DFT results

- the reaction CH3NH2* → CH2NH2* + H* on Ni/Si-terminated NiSi(111): rev-vdW-DF2 (remark: not checked against measurements) ΔE of reaction with adsorbates at infinite separation -0.24 eV
- hydrogenated amorphous silicon carbon nitride (SiCN:H) with 21 at.% H (model composition Si46N32C26H28), reaction Si-H + H2O → Si-OH + H2 of one molecule with one Si-H bond, mean from a sample of 3 typical bonds: r²SCAN on r²SCAN+rVV10 geometries (remark: the same calculation in r2SCAN+rVV10 missed its lab check on reaction energies; the glass is a bond-switching model; this glass's gap and easiest reactions may be those of defects; many such bonds gave no path) ΔEr (free gas + empty glass → reacted glass + free gaseous byproduct, < 0 if favorable) -0.77 eV
- AlN(0001) slab in which three of every four top aluminum atoms carry NH2 and the fourth carries NH3, reaction N-H* + MoO2Cl2 → N-MoO2Cl* + HCl, cell footprint 1.00 nm²: r²SCAN+rVV10 (remark: not checked against measurements; other bonds change too; the polar slab has an unscreened field) E(separated products) − E(separated reactants) -0.24 eV
- reaction Mo((CH3)3CN)2(N(CH3)2)2* → Mo((CH3)3CN)(N(CH3)2)2* + (CH3)3CN* on Mo(321): RPBE//rev-vdW-DF2 (remark: this method puts whole depositions too far uphill) ΔE of reaction with adsorbates at infinite separation -2.13 eV
- dissociation of adsorbed CHCCHCCHCHO into adsorbed CHCCHCCHCO and H on Ru(0001): RPBE//rev-vdW-DF2 (remark: not checked against measurements) ΔE of reaction with adsorbates at infinite separation -0.44 eV
- reaction SiH3SiH2* → SiH3* + SiH2* on Mo/Si-terminated tetragonal MoSi2(110): optB88-vdW//rev-vdW-DF2 (remark: not checked against measurements; an adsorbate has partly split) ΔE of reaction with adsorbates at infinite separation -0.05 eV
- reaction Ta(N(CH3)2)3N* → Ta(N(CH3)2)3* + N* on N-terminated ε-TaN(10-11): r²SCAN+rVV10//rev-vdW-DF2 (remark: this method puts whole depositions too far uphill) ΔE of reaction with adsorbates at infinite separation 0.79 eV
- Al(CH3)(ads) → Al(ads) + CH3(ads) on W(110): RPBE//rev-vdW-DF2 (remark: this method puts whole depositions too far uphill) ΔE of reaction with adsorbates at infinite separation 0.35 eV
- H-precovered 4H-SiC(000-1) surface with bilayer steps, bare only where the reaction needs open sites, reaction SiH2(g) → SiH2* (addition to dangling bonds; one Si atom bonds to the bare site) at a bare Si atom at a step's edge, adjacent Si-H group, surface supercell of 2.62 nm²: RPBE//r²SCAN+rVV10 (remark: not checked against measurements; a structure isn't fully relaxed) energy of reaction, from isolated reactants to product -2.04 eV
- Ge(100)-(2×1), with one Cl on each dimer atom, etch step (*Ge)2(*GeCl)GeCl + H(g) → (*Ge)(*GeCl)GeHCl + *Ge• (H• breaking the Ge-Ge back bond), 1.28 nm² cell: r²SCAN+rVV10 (remark: not checked against measurements; its electronic state is in doubt) reaction energy referenced to the separated reactants -1.02 eV
- dissociation of BHN(C(CH3)(NCH3))(CH3)* into Me-amd* and BH* on Ni(111), Me-amd: N,N'-dimethylacetamidinate: RPBE//rev-vdW-DF2 (remark: not checked against measurements) ΔE of reaction with adsorbates at infinite separation 0.78 eV
- a-HfO2 (6.7 OH/nm²), reaction O-H* + Ru(PhEt)(Et-chd) → O-Ru(Et-chd)(PhEt·H)* (Ru(PhEt)(Et-chd) = (1-ethyl-1,4-cyclohexadiene)(ethylbenzene)ruthenium), cell footprint 1.19 nm²: r²SCAN+rVV10 (remark: not checked against measurements; one patch of a glass that a learned potential made) adsorbed-product state energy with respect to the isolated reactants (with annealing of the surface) -0.46 eV
- α-cristobalite SiO2(101) with 4.9 single silanols per nm², reaction O-H* + SiMe2(NMe2)2 → O-SiMe2(NMe2)* + HNMe2 (first ligand exchange), 1.63 nm² cell: ωB97M-V//r²SCAN+rVV10 with a CCSD(T) cluster correction (remark: not checked against measurements; the by-product is still bonded) reaction energy ΔE, separated reactants → adsorbed products (before desorption) -0.51 eV
- H-passivated Si(001)-(2×1) with rebonded SB step edges, reaction BH3(g) + H* → BH2* + H2(g) (exchange with a surface group; the two bonds swap partners) at a surface Si atom that is rebonded to a step, cell cross-section 4.73 nm² parallel to the surface: RPBE//r²SCAN+rVV10 (remark: not checked against measurements; other bonds change too) E(separated products) − E(separated reactants) -0.49 eV, reaction energy ΔE, separated reactants → adsorbed products (before desorption) -0.48 eV, ΔE_des of the gaseous product -0.01 eV
- reaction MoF2* + H* → MoF* + HF* on Si-terminated Mo3Si(110): RPBE//rev-vdW-DF2 (remark: this method puts whole depositions too far uphill) ΔE of reaction with adsorbates at infinite separation 0.39 eV
- fluorine-terminated m-ZrO2(-111) with a F surface density of 18.0 nm⁻², ligand transfer F* + SiHCl(CH3)2 → Cl* + SiHF(CH3)2, which hands Cl to a top Zr atom (originally bonded to 5 F and 3 O), simulation cell with a 1.33 nm² cross-section parallel to the surface: ωB97M-V//r²SCAN+rVV10 (remark: not checked against measurements; the ligand ends on another atom; the starting site has a lower form; the surface is metastable, as it has a lower form) energy of reaction between the separated reactants and the separated products 0.00 eV
- amorphous Hf2Si2O5N2, reaction Hf-O + H2O → Hf-OH + H-O of one molecule with one Hf-O bond, at one 1.96 Å bond picked for a low product, with the attacked Hf bonded to 6 O, and the leaving O to 2 Hf at an angle of 147° to the bond: rev-vdW-DF2 on r²SCAN+rVV10 geometries (remark: the same calculation in r2SCAN+rVV10 missed its lab check on reaction energies; a learned potential made the glass; other bonds change too; the search is unsure in glasses with a metal; the attacked bond doesn't fully break) reaction energy relative to the gas-phase molecule and the pristine glass (negative = exothermic) -2.25 eV
- reaction cyclo[CCHCHCHCH]* → cyclo[CCCHCHCH]* + H* on Si-terminated C49-TiSi2(021) (axes a < c < b): rev-vdW-DF2 (remark: not checked against measurements) ΔE of reaction with adsorbates at infinite separation -0.40 eV
- reaction ScCp2* + Al(CH3)2Cl2* → Sc(CH3)Cp2* + Al(CH3)Cl2* on Al/Sc-terminated Al3Sc(111): r²SCAN+rVV10//rev-vdW-DF2 (remark: this method puts whole depositions too far uphill) ΔE of reaction with adsorbates at infinite separation -0.11 eV
- dissociation step *CH2CNC → *CH2C + *CN on the (0001) facet of Co: rev-vdW-DF2 (remark: not checked against measurements) ΔE of reaction with adsorbates at infinite separation -0.82 eV
- reaction Al(CH3)2* + CuCl* → Al(CH3)2Cl* + Cu* on Cu(111): optB88-vdW//rev-vdW-DF2 (remark: this method puts whole depositions too far uphill) ΔE of reaction with adsorbates at infinite separation -0.22 eV
- wurtzite CoO(0001) with 5.7 bridging OH per nm² (a model of cobalt's native oxide), carrying the product of MoCl5 → MoCl4* + Cl*, reaction MoCl4* + H2 → MoHCl3* + HCl, cell footprint 1.40 nm²: r²SCAN+rVV10 (remark: not checked against measurements; other bonds change too; the precursor's own reaction is doubtful) reaction energy from the separated reactants to the adsorbed products 0.45 eV, E(separated products) − E(separated reactants) 1.30 eV, gaseous product desorption energy 0.86 eV
- amorphous WO3 with 4.1 OH per nm² (a model of tungsten's native oxide), reaction Mo(NtBu)2(NMe2)2 → Mo(NtBu)2(NMe2)* + NMe2* (Mo(NtBu)2(NMe2)2 = bis(tert-butylimido)bis(dimethylamido)molybdenum), 1.46 nm² cell: r²SCAN+rVV10 (remark: not checked against measurements; one patch of a glass that a learned potential made) reaction energy from the separated reactants to the adsorbed products -1.42 eV
- decomposition of adsorbed Al(iPr-amd)(C2H5) to adsorbed Al(C2H5) and adsorbed N,N'-diisopropylacetamidinate on the CoAl(110) surface terminated by both aluminum and cobalt, iPr-amd: N,N'-diisopropylacetamidinate: rev-vdW-DF2 (remark: this method puts whole depositions too far uphill) ΔE of reaction with adsorbates at infinite separation -0.10 eV